Simulation summary

At the r2SCAN+rVV10 level, a Zr atom (in C6H18N3Zr; bonded to 3 N, and to 2 N of the surface) of the adsorbed product of the step N-H* + Zr(NMe2)4 → N-Zr(NMe2)3* + HNMe2 on β-Si3N4(0001) slab terminated by 6.0 NH2 and 6.0 NH per square nanometer of surface (adsorbed at a surface density of 0.67 × 10¹⁴ per cm²) (remark: the product may have lower forms) shows a shortest bond length Zr-N of 2.08 Å, a longest bond length Zr-N of 2.14 Å, a shortest bond length Zr-N (to the surface) of 2.14 Å, a longest bond length Zr-N (to the surface) of 2.65 Å and a height above the adsorbate-free surface's top heavy atom of 1.6 Å.

At the r2SCAN+rVV10 level, a Zr atom (bonded to 3 N and 5 C, and to O of the surface) of intact adsorbed ZrCp(NMe2)3 on bare, unpassivated (100) MgO (adsorbed at a surface density of 0.71 × 10¹⁴ per cm²) (remark: a bond of the surface opens) shows a shortest bond length Zr-N of 2.14 Å, a longest bond length Zr-N of 2.21 Å, a shortest bond length Zr-C of 2.63 Å, a longest bond length Zr-C of 2.75 Å, a bond length Zr-O (to the surface) of 2.27 Å and a height above the adsorbate-free surface's top heavy atom of 2.8 Å.